Relaxed structures from a DFT study of Co substituting for Sc at the coincidence interface of Al3Sc(111) with N-terminated TiN(111)

They can include metastable forms and reference structures, such as a clean host or a free molecule. Learned potentials proposed many of the starting structures, and made any amorphous part.

A periodic cell (Al54CoN48Sc17Ti36, net moment 1.2 μB), relaxed in r2SCAN with the first 36 atoms held:
156
Lattice="8.6688 5.0049 0 -8.6688 5.0049 0 2.8896 -1.6683 21.8474" pbc="T T T"
Ti 1.438 -0.829 17.757
Ti -2.889 1.67 17.79
Ti -0.014 1.67 17.79
Ti 2.89 1.67 17.79
Ti 5.765 1.67 17.79
Ti -4.341 4.185 17.79
Ti -1.451 4.177 17.757
Ti 1.438 4.185 17.79
Ti 4.328 4.176 17.757
Ti 7.218 4.185 17.79
Ti 0.001 6.675 17.79
Ti 2.876 6.675 17.79
N 0.024 -0.012 19.089
N 2.853 -0.012 19.089
N -1.451 2.543 19.089
N 4.328 2.543 19.089
N -2.866 4.993 19.089
N -0.037 4.993 19.089
N 2.913 4.993 19.089
N 5.742 4.993 19.089
N 1.438 7.548 19.089
N -4.341 2.508 19.23
N 1.438 2.508 19.23
N 7.218 2.508 19.23
Al 1.438 0.788 20.223
Al -5.83 3.368 20.223
Al -2.852 3.368 20.223
Al -0.051 3.368 20.223
Al 2.928 3.368 20.223
Al 5.728 3.368 20.223
Al 8.707 3.368 20.223
Al -1.451 5.793 20.223
Al 4.328 5.793 20.223
Sc -1.451 0.84 20.412
Sc 4.328 0.84 20.412
Sc 1.438 5.845 20.412
Al 1.429 0.827 0.845
Al -2.895 3.346 0.848
Al -0.027 3.345 0.839
Al 2.884 3.345 0.849
Al 5.755 3.345 0.845
Sc -4.351 5.841 0.845
Al -1.46 5.831 0.846
Sc 1.428 5.84 0.831
Al 4.319 5.829 0.84
Sc 7.207 5.841 0.83
Al 2.866 8.349 0.844
Al -0.006 8.35 0.842
Al -0.024 1.665 3.216
Al 2.871 1.665 3.237
Al -4.357 4.171 3.237
Sc -1.466 4.173 3.208
Al 1.427 4.175 3.22
Sc 4.315 4.167 3.206
Al 7.203 4.176 3.221
Al -2.916 6.67 3.243
Al -0.014 6.67 3.222
Al 2.867 6.672 3.217
Al 5.763 6.673 3.219
Sc 1.422 9.175 3.196
Al -0.009 0.01 5.586
Al -1.485 2.512 5.595
Sc 1.388 2.52 5.582
Al -5.765 5.027 5.636
Al -0.036 5.011 5.593
Al 2.866 4.985 5.593
Al 5.757 4.986 5.592
Sc -1.432 7.526 5.582
Al 1.441 7.514 5.588
Sc 4.312 7.469 5.582
Al 4.306 2.433 5.654
Al -2.975 5.034 5.66
Al 1.537 0.851 7.947
Al -0.003 3.32 7.949
Al 5.748 3.256 7.95
Al -5.729 3.429 7.946
Al -2.984 3.438 7.949
Al -1.53 5.865 7.945
Al 4.309 5.866 7.949
Al -0.022 8.341 7.941
Al 2.922 3.213 7.953
Sc 1.419 5.832 7.956
Sc 7.192 5.838 7.954
Co -4.04 5.984 8.395
Sc -1.438 4.169 10.212
Sc 4.324 4.199 10.213
Sc 1.421 9.176 10.216
Al 2.932 1.656 10.338
Al -4.335 4.233 10.341
Al -2.859 1.665 10.395
Al -0.032 1.656 10.386
Al 1.445 4.217 10.394
Al 7.212 4.238 10.393
Al 0.043 6.648 10.394
Al -2.927 6.665 10.411
Al 2.85 6.671 10.386
N -4.338 2.515 11.402
N 1.442 2.514 11.404
N 7.225 2.516 11.387
N -0.038 0.031 11.532
N 2.928 0.035 11.473
N -1.446 2.476 11.531
N 4.329 2.478 11.502
N -2.924 5.031 11.508
N 0.03 5.032 11.537
N 2.854 5.036 11.532
N 5.807 5.037 11.536
N 1.443 7.479 11.531
Ti 1.448 0.838 12.817
Ti 4.326 0.841 12.842
Ti -0.009 3.348 12.831
Ti 2.894 3.344 12.822
Ti 5.768 3.349 12.828
Ti 8.67 3.349 12.829
Ti -5.783 3.354 12.817
Ti -2.891 3.353 12.822
Ti -1.449 5.839 12.828
Ti 4.33 5.842 12.83
Ti -1.448 0.845 12.86
Ti 1.444 5.848 12.86
N 1.441 -0.825 14.044
N -1.449 4.178 14.048
N 4.329 4.179 14.048
N -2.9 1.681 14.063
N 0.003 1.679 14.062
N 2.881 1.679 14.058
N 5.778 1.679 14.058
N -4.34 4.174 14.059
N 1.441 4.172 14.063
N 7.22 4.172 14.063
N -0.011 6.685 14.063
N 2.891 6.688 14.062
Ti -0.003 0.009 15.307
Ti 2.886 0.008 15.305
Ti -4.34 2.511 15.307
Ti -1.451 2.512 15.31
Ti 1.44 2.509 15.307
Ti 4.33 2.508 15.303
Ti 7.219 2.511 15.31
Ti -2.896 5.014 15.303
Ti -0.007 5.014 15.309
Ti 2.886 5.01 15.31
Ti 5.775 5.011 15.308
Ti 1.441 7.517 15.305
N -1.45 0.841 16.567
N 1.44 0.848 16.552
N 4.329 0.841 16.567
N -5.779 3.341 16.552
N -2.901 3.341 16.553
N 0.001 3.34 16.553
N 2.879 3.339 16.553
N 5.779 3.34 16.553
N 8.658 3.34 16.553
N 1.44 5.846 16.567
N -1.451 5.853 16.553
N 4.329 5.854 16.553

A periodic cell (Al54CoN48Sc17Ti36), relaxed in r2SCAN with the first 36 atoms held:
156
Lattice="8.6688 5.0049 0 -8.6688 5.0049 0 2.8896 -1.6683 21.8474" pbc="T T T"
Ti 1.438 -0.829 17.757
Ti -2.889 1.67 17.79
Ti -0.014 1.67 17.79
Ti 2.89 1.67 17.79
Ti 5.765 1.67 17.79
Ti -4.341 4.185 17.79
Ti -1.451 4.177 17.757
Ti 1.438 4.185 17.79
Ti 4.328 4.176 17.757
Ti 7.218 4.185 17.79
Ti 0.001 6.675 17.79
Ti 2.876 6.675 17.79
N 0.024 -0.012 19.089
N 2.853 -0.012 19.089
N -1.451 2.543 19.089
N 4.328 2.543 19.089
N -2.866 4.993 19.089
N -0.037 4.993 19.089
N 2.913 4.993 19.089
N 5.742 4.993 19.089
N 1.438 7.548 19.089
N -4.341 2.508 19.23
N 1.438 2.508 19.23
N 7.218 2.508 19.23
Al 1.438 0.788 20.223
Al -5.83 3.368 20.223
Al -2.852 3.368 20.223
Al -0.051 3.368 20.223
Al 2.928 3.368 20.223
Al 5.728 3.368 20.223
Al 8.707 3.368 20.223
Al -1.451 5.793 20.223
Al 4.328 5.793 20.223
Sc -1.451 0.84 20.412
Sc 4.328 0.84 20.412
Sc 1.438 5.845 20.412
Sc -1.446 0.841 0.816
Al 1.44 0.829 0.829
Al -5.796 3.349 0.82
Al -2.882 3.348 0.829
Al -0.014 3.348 0.832
Al 2.894 3.347 0.828
Al 5.763 3.349 0.821
Sc -4.341 5.845 0.814
Al -1.447 5.83 0.827
Sc 1.441 5.839 0.815
Al 4.332 5.833 0.823
Al 0.007 8.351 0.825
Al -2.88 1.67 3.192
Al 0.004 1.678 3.198
Al 2.881 1.675 3.191
Al -4.334 4.178 3.181
Sc -1.455 4.178 3.181
Al 1.441 4.165 3.199
Sc 4.344 4.182 3.155
Al 7.221 4.175 3.179
Al -2.893 6.672 3.181
Al 0.007 6.667 3.192
Al 2.887 6.676 3.176
Sc 1.442 9.165 3.156
Sc -4.335 2.508 5.536
Al 4.357 2.483 5.489
Al -5.748 5.002 5.488
Al 2.876 5.04 5.49
Al 8.632 5.005 5.49
Sc -1.445 7.51 5.536
Al -1.458 2.512 5.556
Sc 1.441 2.507 5.619
Al -2.892 5.01 5.579
Al -0.013 5.016 5.556
Al 5.778 5.01 5.555
Al 1.442 7.51 5.555
Al 1.449 0.546 7.666
Al 3.144 3.484 7.67
Sc -1.385 0.848 7.937
Al 5.844 3.344 7.93
Al -0.246 3.482 7.902
Sc 1.466 5.788 7.936
Sc -4.401 5.883 7.943
Al 4.392 5.894 7.923
Al -0.016 8.269 7.922
Al 2.92 8.287 7.932
Al -2.911 3.381 7.976
Al -1.492 5.84 7.977
Co 1.515 2.463 8.841
Sc -7.233 4.24 10.197
Sc 4.276 4.152 10.198
Al -2.772 1.707 10.413
Al 7.21 4.242 10.395
Al -4.259 4.259 10.417
Al -2.921 6.571 10.416
Al 0.031 6.56 10.413
Al 2.826 6.657 10.393
Al 2.874 1.683 10.515
Al -0.058 1.764 10.467
Al 1.338 4.182 10.467
N -4.321 2.522 11.339
N 7.22 2.491 11.338
N -0.037 0.037 11.53
N 2.91 0.035 11.538
N 4.32 2.477 11.539
N 2.844 5.026 11.528
N 5.797 5.027 11.505
N 1.44 7.491 11.505
N -1.442 2.461 11.602
N -2.951 5.046 11.596
N 0.043 5.033 11.603
N 1.425 2.522 11.683
Ti 5.77 3.339 12.826
Ti 8.669 3.335 12.82
Ti -5.781 3.351 12.826
Ti -2.865 3.365 12.791
Ti -0.048 3.367 12.841
Ti -1.453 5.809 12.791
Ti 4.34 5.847 12.82
Ti 1.42 0.832 12.874
Ti 4.301 0.858 12.889
Ti 2.883 3.366 12.874
Ti 7.216 5.815 12.877
Ti 1.467 5.864 12.877
N -2.9 1.685 14.057
N -0.015 1.679 14.085
N 2.869 1.683 14.098
N 5.779 1.678 14.06
N -4.339 4.172 14.061
N -1.462 4.185 14.061
N 1.433 4.184 14.087
N 4.338 4.186 14.059
N 7.219 4.156 14.069
N 10.106 4.165 14.06
N -0.016 6.68 14.057
N 2.902 6.691 14.069
Ti 2.881 0.003 15.327
Ti -1.46 2.51 15.316
Ti 1.441 2.508 15.327
Ti 4.33 2.513 15.327
Ti 7.217 2.516 15.311
Ti -2.897 5.013 15.299
Ti -0.011 5.021 15.317
Ti 2.892 5.024 15.326
Ti 5.773 5.008 15.306
Ti 8.656 5 15.323
Ti 1.442 7.517 15.306
Ti 4.322 7.511 15.311
N -1.452 0.84 16.571
N 1.435 0.845 16.561
N 4.327 0.841 16.571
N -5.778 3.337 16.559
N -2.906 3.343 16.558
N -0.005 3.343 16.56
N 2.878 3.344 16.561
N 5.782 3.342 16.559
N 8.658 3.333 16.559
N 1.438 5.847 16.57
N -1.456 5.856 16.556
N 4.335 5.855 16.56

A periodic cell (Al54CoN48Sc17Ti36, net moment 1.7 μB), relaxed in r2SCAN with the first 36 atoms held:
156
Lattice="8.6688 5.0049 0 -8.6688 5.0049 0 2.8896 -1.6683 21.8474" pbc="T T T"
Ti 1.438 -0.829 17.757
Ti -2.889 1.67 17.79
Ti -0.014 1.67 17.79
Ti 2.89 1.67 17.79
Ti 5.765 1.67 17.79
Ti -4.341 4.185 17.79
Ti -1.451 4.177 17.757
Ti 1.438 4.185 17.79
Ti 4.328 4.176 17.757
Ti 7.218 4.185 17.79
Ti 0.001 6.675 17.79
Ti 2.876 6.675 17.79
N 0.024 -0.012 19.089
N 2.853 -0.012 19.089
N -1.451 2.543 19.089
N 4.328 2.543 19.089
N -2.866 4.993 19.089
N -0.037 4.993 19.089
N 2.913 4.993 19.089
N 5.742 4.993 19.089
N 1.438 7.548 19.089
N -4.341 2.508 19.23
N 1.438 2.508 19.23
N 7.218 2.508 19.23
Al 1.438 0.788 20.223
Al -5.83 3.368 20.223
Al -2.852 3.368 20.223
Al -0.051 3.368 20.223
Al 2.928 3.368 20.223
Al 5.728 3.368 20.223
Al 8.707 3.368 20.223
Al -1.451 5.793 20.223
Al 4.328 5.793 20.223
Sc -1.451 0.84 20.412
Sc 4.328 0.84 20.412
Sc 1.438 5.845 20.412
Sc -1.452 0.841 0.833
Al 1.437 0.83 0.85
Al -5.796 3.348 0.849
Al -0.017 3.349 0.845
Al 5.763 3.35 0.85
Al -1.451 5.835 0.85
Sc 1.437 5.846 0.833
Al 4.327 5.835 0.847
Al 0.002 8.355 0.846
Al -2.887 3.349 0.851
Al 2.891 3.35 0.852
Sc -4.342 5.846 0.853
Al -2.894 1.674 3.227
Al -0.012 1.673 3.227
Sc -7.227 4.18 3.215
Sc -1.457 4.181 3.216
Al 1.438 4.183 3.229
Sc 4.327 4.171 3.215
Al 7.217 4.184 3.227
Al -0.001 6.677 3.228
Al 2.88 6.678 3.227
Al 2.89 1.671 3.252
Al -4.342 4.184 3.252
Al -2.904 6.676 3.252
Al 0.006 0.015 5.598
Al -1.467 2.517 5.599
Sc 1.41 2.527 5.601
Al -0.02 5.02 5.599
Al 2.881 4.997 5.597
Al 5.774 4.997 5.597
Sc -1.423 7.532 5.601
Al 1.452 7.523 5.599
Sc 4.328 7.485 5.602
Al 4.329 2.459 5.657
Al -5.743 5.039 5.662
Al -2.94 5.04 5.662
Sc -1.451 0.841 7.95
Co -4.346 5.837 7.949
Al 1.536 0.862 7.969
Al 2.914 3.248 7.971
Al 5.742 3.247 7.971
Al 0.006 3.337 7.953
Al -5.721 3.421 7.969
Al -2.961 3.418 7.968
Sc 1.438 5.849 7.952
Al -1.551 5.867 7.97
Al 4.328 5.864 7.953
Al -0.019 8.342 7.952
Sc -1.434 4.169 10.211
Sc 4.327 4.201 10.211
Sc 1.419 9.174 10.211
Al 2.88 1.678 10.343
Al -4.342 4.178 10.343
Al -2.893 6.684 10.343
Al -2.856 1.661 10.393
Al -0.04 1.65 10.392
Al 1.444 4.223 10.393
Al 7.21 4.222 10.392
Al 0.027 6.654 10.393
Al 2.842 6.666 10.393
N 1.428 2.519 11.417
N 4.327 2.456 11.45
N 7.228 2.518 11.416
N 4.327 7.506 11.416
N -0.041 0.029 11.534
N 2.93 0.036 11.451
N -1.451 2.472 11.534
N -2.945 5.041 11.451
N 0.027 5.033 11.534
N 2.849 5.033 11.535
N 5.807 5.034 11.533
N 1.438 7.477 11.534
Ti 1.446 0.832 12.819
Ti 4.327 0.842 12.818
Ti -0.011 3.346 12.831
Ti 2.895 3.341 12.817
Ti 5.76 3.342 12.818
Ti 8.667 3.347 12.829
Ti -5.789 3.355 12.819
Ti -2.893 3.356 12.817
Ti -1.46 5.836 12.818
Ti 4.327 5.84 12.831
Ti -1.452 0.841 12.861
Ti 1.438 5.847 12.862
N 1.438 -0.827 14.046
N -1.452 4.178 14.045
N 4.327 4.177 14.046
N -2.903 1.682 14.061
N 0.001 1.677 14.06
N 2.881 1.677 14.051
N 5.774 1.677 14.051
N -4.341 4.175 14.052
N 1.44 4.169 14.061
N 7.215 4.169 14.061
N -0.016 6.682 14.061
N 2.889 6.687 14.061
Ti -0.003 0.008 15.308
Ti 2.886 0.008 15.298
Ti -4.341 2.51 15.306
Ti -1.455 2.512 15.306
Ti 1.439 2.509 15.306
Ti 4.328 2.506 15.298
Ti 7.216 2.509 15.306
Ti -2.898 5.013 15.298
Ti -0.012 5.013 15.308
Ti 2.885 5.007 15.306
Ti 5.771 5.007 15.308
Ti 1.441 7.517 15.307
N -1.452 0.841 16.565
N 1.441 0.847 16.551
N 4.328 0.84 16.566
N -5.779 3.342 16.551
N -2.902 3.342 16.552
N 0 3.339 16.552
N 2.879 3.338 16.552
N 5.777 3.338 16.551
N 8.656 3.339 16.552
N 1.439 5.845 16.565
N -1.453 5.852 16.551
N 4.328 5.854 16.552

A periodic cell (Al54CoN48Sc17Ti36), relaxed in r2SCAN with the first 36 atoms held:
156
Lattice="8.6688 5.0049 0 -8.6688 5.0049 0 2.8896 -1.6683 21.8474" pbc="T T T"
Ti 1.438 -0.829 17.757
Ti -2.889 1.67 17.79
Ti -0.014 1.67 17.79
Ti 2.89 1.67 17.79
Ti 5.765 1.67 17.79
Ti -4.341 4.185 17.79
Ti -1.451 4.177 17.757
Ti 1.438 4.185 17.79
Ti 4.328 4.176 17.757
Ti 7.218 4.185 17.79
Ti 0.001 6.675 17.79
Ti 2.876 6.675 17.79
N 0.024 -0.012 19.089
N 2.853 -0.012 19.089
N -1.451 2.543 19.089
N 4.328 2.543 19.089
N -2.866 4.993 19.089
N -0.037 4.993 19.089
N 2.913 4.993 19.089
N 5.742 4.993 19.089
N 1.438 7.548 19.089
N -4.341 2.508 19.23
N 1.438 2.508 19.23
N 7.218 2.508 19.23
Al 1.438 0.788 20.223
Al -5.83 3.368 20.223
Al -2.852 3.368 20.223
Al -0.051 3.368 20.223
Al 2.928 3.368 20.223
Al 5.728 3.368 20.223
Al 8.707 3.368 20.223
Al -1.451 5.793 20.223
Al 4.328 5.793 20.223
Sc -1.451 0.84 20.412
Sc 4.328 0.84 20.412
Sc 1.438 5.845 20.412
Sc -1.456 0.849 0.815
Al 1.437 0.835 0.828
Al -5.796 3.357 0.827
Al -2.887 3.357 0.828
Al -0.021 3.357 0.821
Al 2.894 3.356 0.823
Al 5.761 3.356 0.821
Sc -4.341 5.85 0.826
Al -1.45 5.84 0.828
Al 4.328 5.84 0.826
Sc 1.441 5.855 0.816
Al 0.005 8.361 0.823
Sc 4.327 4.176 3.147
Al -2.9 1.69 3.19
Al -0.019 1.68 3.19
Al 2.883 1.686 3.197
Sc -7.243 4.192 3.162
Al -4.342 4.177 3.204
Sc -1.44 4.192 3.162
Al 1.436 4.186 3.179
Al 7.218 4.186 3.178
Al -2.897 6.69 3.197
Al 0.005 6.685 3.192
Al 2.886 6.695 3.19
Al -1.458 2.53 5.53
Sc 1.411 2.531 5.545
Al 2.834 5.004 5.478
Al 5.818 5.005 5.477
Al -5.746 5.083 5.546
Al -2.937 5.083 5.546
Sc -1.424 7.536 5.546
Al 1.445 7.535 5.531
Al -0.012 0.035 5.561
Al 4.327 2.494 5.59
Al -0.002 5.039 5.561
Sc 4.328 7.498 5.597
Al 4.329 5.483 7.639
Al -5.865 3.591 7.736
Al -2.817 3.589 7.735
Sc -1.541 0.897 7.93
Al 1.445 0.886 7.943
Al 2.895 3.193 7.943
Al 5.763 3.194 7.946
Al 0.024 3.375 7.927
Al -1.459 5.891 7.945
Sc 1.529 5.903 7.932
Al -0.036 8.381 7.925
Co 4.327 7.373 8.861
Sc -1.48 4.151 10.185
Sc 4.326 4.224 10.165
Sc 1.465 9.157 10.186
Al -0.069 1.637 10.379
Al 2.833 1.715 10.378
Al 1.428 4.25 10.381
Al 7.226 4.249 10.38
Al 0.056 6.641 10.38
Al -2.846 6.72 10.377
Al -4.341 4.03 10.495
Al 2.862 6.643 10.491
Al 5.793 6.644 10.492
N 2.946 0.034 11.437
N 1.406 2.528 11.398
N 4.328 2.451 11.443
N 7.25 2.527 11.399
N -2.959 5.039 11.439
N -0.028 0.024 11.518
N -1.462 2.474 11.547
N 0.014 5.029 11.517
N 1.45 7.479 11.546
N 2.856 5.022 11.556
N 5.8 5.022 11.553
N 4.328 7.5 11.714
Ti 1.444 0.83 12.82
Ti 4.328 0.839 12.827
Ti -0.004 3.343 12.829
Ti 2.897 3.339 12.819
Ti 5.759 3.339 12.82
Ti 8.662 3.343 12.827
Ti -1.457 5.835 12.82
Ti -1.443 0.836 12.876
Ti -5.806 3.358 12.874
Ti -2.877 3.358 12.874
Ti 1.43 5.841 12.876
Ti 4.327 5.826 12.885
N 1.426 -0.823 14.064
N -2.894 1.676 14.091
N 0.003 1.677 14.065
N 2.879 1.674 14.055
N 5.776 1.674 14.055
N -4.341 4.181 14.084
N -1.439 4.182 14.064
N 1.443 4.165 14.065
N 4.328 4.163 14.065
N 7.213 4.166 14.065
N -0.017 6.682 14.066
N 2.88 6.681 14.091
Ti 0 0.005 15.308
Ti 2.882 0.015 15.317
Ti -4.342 2.511 15.325
Ti -1.447 2.511 15.326
Ti 1.438 2.507 15.307
Ti 4.328 2.504 15.296
Ti 7.218 2.506 15.307
Ti -2.894 5.021 15.316
Ti -0.013 5.01 15.307
Ti 2.88 4.999 15.327
Ti 5.775 5 15.328
Ti 1.434 7.516 15.326
N -1.45 0.84 16.571
N 1.436 0.849 16.556
N 4.328 0.841 16.571
N -5.782 3.343 16.559
N -2.9 3.343 16.56
N 0.005 3.341 16.558
N 2.879 3.332 16.556
N 5.778 3.332 16.556
N 8.652 3.341 16.558
N 1.437 5.844 16.57
N -1.449 5.854 16.557
N 4.328 5.851 16.56

A periodic cell (Al54N48Sc18Ti36), relaxed in r2SCAN with the first 36 atoms held:
156
Lattice="8.6688 5.0049 0 -8.6688 5.0049 0 2.8896 -1.6683 21.8474" pbc="T T T"
Ti 1.438 -0.829 17.757
Ti -2.889 1.67 17.79
Ti -0.014 1.67 17.79
Ti 2.89 1.67 17.79
Ti 5.765 1.67 17.79
Ti -4.341 4.185 17.79
Ti -1.451 4.177 17.757
Ti 1.438 4.185 17.79
Ti 4.328 4.176 17.757
Ti 7.218 4.185 17.79
Ti 0.001 6.675 17.79
Ti 2.876 6.675 17.79
N 0.024 -0.012 19.089
N 2.853 -0.012 19.089
N -1.451 2.543 19.089
N 4.328 2.543 19.089
N -2.866 4.993 19.089
N -0.037 4.993 19.089
N 2.913 4.993 19.089
N 5.742 4.993 19.089
N 1.438 7.548 19.089
N -4.341 2.508 19.23
N 1.438 2.508 19.23
N 7.218 2.508 19.23
Al 1.438 0.788 20.223
Al -5.83 3.368 20.223
Al -2.852 3.368 20.223
Al -0.051 3.368 20.223
Al 2.928 3.368 20.223
Al 5.728 3.368 20.223
Al 8.707 3.368 20.223
Al -1.451 5.793 20.223
Al 4.328 5.793 20.223
Sc -1.451 0.84 20.412
Sc 4.328 0.84 20.412
Sc 1.438 5.845 20.412
Sc -1.453 0.845 0.81
Al 1.435 0.833 0.821
Al -5.805 3.356 0.808
Al -2.882 3.351 0.819
Al -0.019 3.352 0.82
Al 2.89 3.353 0.819
Al 5.754 3.354 0.809
Sc -4.342 5.847 0.804
Al -1.449 5.832 0.821
Sc 1.436 5.846 0.809
Al 4.327 5.836 0.818
Al 0.003 8.356 0.817
Sc 4.341 4.192 3.133
Sc 1.433 9.166 3.133
Al -2.875 1.674 3.188
Al 0.01 1.696 3.186
Al 2.862 1.688 3.171
Al -4.34 4.18 3.157
Sc -1.465 4.186 3.162
Al 1.431 4.155 3.188
Al 7.213 4.176 3.156
Al -2.896 6.679 3.157
Al 0.007 6.665 3.19
Al 2.883 6.686 3.155
Al 4.374 2.454 5.405
Al -5.709 5.007 5.402
Al 8.567 5.026 5.402
Al 2.832 5.087 5.406
Sc -4.346 2.511 5.521
Al -1.48 2.524 5.523
Al -0.033 5.033 5.525
Sc -1.453 7.523 5.522
Al -2.91 5.023 5.565
Al 5.759 5.016 5.57
Al 1.43 7.526 5.568
Sc 1.447 2.507 5.655
Al 1.431 0.232 7.502
Al 3.403 3.653 7.506
Sc -1.298 0.885 7.947
Al -0.445 3.599 7.866
Sc 1.476 5.694 7.947
Al -2.992 3.423 7.963
Al 5.933 3.372 7.958
Sc -4.478 5.927 7.958
Al -1.569 5.891 7.961
Al 4.476 5.967 7.965
Al -0.04 8.16 7.969
Al 2.944 8.196 7.963
Sc 1.577 2.427 8.826
Sc 4.273 4.142 10.18
Sc -7.227 4.243 10.178
Al -2.846 1.682 10.433
Al -4.218 4.208 10.438
Al 7.197 4.199 10.414
Al -2.858 6.558 10.437
Al 0.012 6.635 10.434
Al 2.856 6.691 10.414
Al -0.254 1.658 10.501
Al 1.329 4.402 10.5
Al 3.136 1.529 10.572
N 1.442 2.511 11.125
N -4.323 2.516 11.402
N 7.222 2.495 11.401
N 2.855 5.049 11.545
N 5.788 5.013 11.514
N 8.617 5.019 11.546
N 1.445 7.503 11.516
N 2.934 -0.019 11.585
N -1.496 2.459 11.623
N 4.376 2.481 11.584
N -2.937 5.036 11.616
N 0.017 5.079 11.624
Ti 1.424 0.845 12.836
Ti -5.789 3.348 12.847
Ti 5.767 3.345 12.848
Ti 8.68 3.346 12.839
Ti -2.856 3.361 12.82
Ti -0.037 3.361 12.802
Ti 2.87 3.353 12.836
Ti -1.447 5.802 12.821
Ti 4.335 5.83 12.839
Ti 4.326 0.842 12.934
Ti 7.199 5.804 12.899
Ti 1.465 5.882 12.9
N 1.44 -0.82 14.06
N -2.903 1.677 14.072
N -0.007 1.681 14.064
N 2.863 1.685 14.084
N 5.787 1.674 14.08
N -4.334 4.165 14.081
N -1.448 4.175 14.063
N 1.433 4.173 14.064
N 4.322 4.172 14.059
N 7.218 4.155 14.085
N -0.011 6.684 14.073
N 2.902 6.69 14.085
Ti -0.008 0.005 15.31
Ti 2.877 0.012 15.317
Ti -1.446 2.506 15.302
Ti 1.443 2.507 15.321
Ti 4.32 2.511 15.317
Ti 7.218 2.515 15.32
Ti -2.895 5.012 15.335
Ti -0.001 5.008 15.302
Ti 2.884 5.013 15.311
Ti 5.774 5.009 15.332
Ti 1.442 7.515 15.331
Ti 4.324 7.51 15.321
N -1.449 0.841 16.571
N 1.435 0.849 16.56
N 4.326 0.841 16.573
N -5.778 3.343 16.562
N -2.899 3.335 16.56
N -0.001 3.34 16.556
N 2.874 3.342 16.561
N 5.777 3.336 16.562
N 8.658 3.341 16.561
N 1.439 5.844 16.571
N -1.445 5.853 16.56
N 4.327 5.851 16.561
